{"formula": "ZnScInSe3", "sg": "Cmcm, no. 63", "xc": "r2SCAN+rVV10", "B_0 [GPa]": 36}
{"formula": "Y2PdZn3Al4", "sg": "P-4m2, no. 115", "xc": "r2SCAN meta-GGA", "B_0 [GPa]": 92}
{"formula": "V2Fe3", "sg": "I4/mmm", "xc": "r2SCAN meta-GGA", "B_0 [GPa]": 147}
{"formula": "VRu2Pt", "sg": "P4/mmm", "xc": "r2SCAN meta-GGA", "B_0 [GPa]": 300}
{"formula": "ordered Cu3Ge0.5Si0.5", "sg": "P4/mmm, no. 123", "xc": "r2SCAN meta-GGA", "B_0 [GPa]": 152}
{"formula": "copper germanate", "sg": "R-3, no. 148", "xc": "r2SCAN meta-GGA", "B_0 [GPa]": 74, "measured": "CuGeO3 (Pmma): bulk modulus = 40 GPa"}
{"formula": "cesium tetraphenylborate", "sg": "I-42m, no. 121", "xc": "r2SCAN+rVV10", "B_0 [GPa]": 9}
{"formula": "C20H20I3N4O2Re", "sg": "P-1, no. 2", "xc": "r2SCAN+rVV10", "B_0 [GPa]": 10}